With rev-vdW-DF2, we obtain for the reaction CNC(CH2)NC* → CNCNC* + CH2* on Ni(111) (remark: not checked against measurements) a reaction energy (each species adsorbed separately) of 1.47 eV.

Calculations on O in an interstitial position (O_i) in cubic ScAl in Pm-3m (lowest-energy site, O coordinated by 2 Al and 4 Sc, O from H2O with H2 as by-product) with RPBE on rescaled r2SCAN geometries (remark: not checked against measurements) yield a solution energy (without zero-point energy) of -1.73 eV and a solution energy (with zero-point energy from r2SCAN) of -1.95 eV.

With rev-vdW-DF2, we obtain for the reaction HF* + O* → OH* + F* on Mo(111) a F-H distance in the transition state (breaking bond) of 0.95 Å, a H-O distance in the transition state (forming bond) of 2.31 Å, a magnitude of the transition state's imaginary frequency (rigid slab) of 277 cm-1, a net Bader charge on the adsorbate in the transition state of -1.19 e and a zero-point correction to the forward barrier of 0.02 eV.

With harmonic transition-state theory on r2SCAN+rVV10//rev-vdW-DF2, we obtain for the reaction AlCpCl2* → AlCpCl* + Cl* on Al/Sc-terminated Al3Sc(111) (remark: the same calculation in rev-vdW-DF2 missed its lab check on barriers) a log10 of the forward rate constant in s⁻¹ (200 °C) of 10.6, a log10 of the forward rate constant in s⁻¹ (300 °C) of 11.0, a log10 of the forward rate constant in s⁻¹ (400 °C) of 11.2, a log10 of the backward rate constant in s⁻¹ (300 °C, per site at unit coverages) of 9.7 and a log10 of the reaction probability per collision from the gas (300 °C) of 0.0.

With r²SCAN, we obtain for substitutional As on the Ga site (As_Ga) in wurtzite gallium(III) nitride (charge +2, atom: N with 1 As at 1.83 Å and 3 Ga at 2.04 to 2.05 Å, 1.8 Å from the defect) a Bader charge of N (ground state) of -1.52 e and a change in the Bader charge of N (from the perfect crystal) of 0.09 e.

With scalar-relativistic Hartree-Fock, we obtain for an isolated pair of neutral Na and Fe atoms (lowest electronic state found, spin-unrestricted) (remark: unlike r2SCAN's) a net number of unpaired spins (0.9 Å apart) of 3, a net number of unpaired spins (1.2 Å apart) of 3, a net number of unpaired spins (1.3 Å apart) of 3, a net number of unpaired spins (1.6 Å apart) of 5, a net number of unpaired spins (1.8 Å apart) of 5 and a net number of unpaired spins (2 Å apart) of 5.

Calculations on the Sb–vacancy pair (E center) (Sb_Si–V_Si) in diamond cubic silicon in Fd-3m (charge -2, spin 1/2, about D3d symmetry, nucleus: Si with 4 Si at 2.36 to 2.37 Å, 6.06 Å from the atom with the most spin, mean of 6 alike) with PBEsol on HSE06 geometries (remark: probably depends on the cell's size; sensitive to the k-mesh) yield a net spin on the atom (in its Voronoi cell) of 0.007 electrons.

With rev-vdW-DF2, we obtain for TiBr3 adsorbed on Si-terminated TiSi(210) (axes b < c < a) a zero-point energy change on adsorption of 0.02 eV, a net Bader charge on the adsorbate of -0.36 e, a work function change on adsorption (one adsorbate per 0.97 nm²) of 0.08 eV and a highest harmonic wavenumber of the adsorbate of 287 cm-1.

Calculations on adsorbed C2H2 on Rh(111) with preadsorbed CH3C at 4.0 per nm² (slab cell with a surface area of 1.01 nm²) with rev-vdW-DF2 (remark: this method missed its lab check on clean surfaces) yield an adsorption energy (negative if bound) of -2.71 eV and a change in adsorption energy from the clean surface (positive if weaker) of 0.14 eV.

With ωB97M-V//ωB97X-D3(BJ), we obtain for gaseous ZrClBr⁻ (anion of: bromochlorozirconium) (remark: a ground state's spin is unsure) a ground-state spin multiplicity of 2.

Calculations on a Zn atom (bonded to 4 O; 3.96 Å from the defect) at an O vacancy holding one H (charge -1; as H on metal; the missing O was bonded to 2 In, 1 Ga and 1 Zn; nearest metals In at 1.8 Å, In at 1.9 Å, In at 2.7 Å, In at 3.3 Å and Ga at 3.6 Å) in amorphous indium gallium zinc oxide with an atomic ratio of In:Ga:Zn = 5:1:3 with LAK on r2SCAN geometries (remark: such values missed their lab check; a learned potential made the glass; it may ionize in a larger cell; metals trap two of the electrons, and in HSE06 such forms are almost never as stable as charge +1) yield a quadrupole coupling C_Q of ⁶⁷Zn of 13.4 MHz.

Calculations on ruthenium thermal ALD on the Ru(0001) surface by alternating RuO4 and HCHO pulses (doses: 10 Pa for 2 s then 100 Pa for 10 s, with 5 s purges) with a mean-field microkinetic model on r2SCAN+rVV10//rev-vdW-DF2 (worse than guessing on published processes) (remark: this model missed its lab check) yield a lowest temperature of the ALD window (scanned from 50 to 400 °C) of 150 °C and a highest temperature of the ALD window (scanned from 50 to 400 °C) of 400 °C.